orthorhombic Sr₃Pd₂O₅ (strontium palladium oxide) (Immm, no. 71); r²SCAN; plasma frequency 0.36 eV; root-mean-square Fermi velocity 1.45 ×10⁵ m/s; interconnect figure of merit ρλ 669 ×10⁻¹⁶ Ω m²; plasma frequency along the direction where it is lowest 0.14 eV; maximum plasma energy ħω_p 0.58 eV; product of bulk resistivity and mean free path (ρ0λ) along the optimal axis 287 ×10⁻¹⁶ Ω m²